Simulation summary

At the Stillinger-Weber (force field) level, Zn4S3Se (space group P-4m2) (at 16 GPa) shows a softest optical mode frequency at q = 0 (negative if unstable) of 98.12 cm⁻¹.

According to PET-OMat-S (machine-learned potential), VW3C2Si2 (space group P3m1) has a softest optical mode frequency at q = 0 (negative if unstable) of 70.72 cm⁻¹.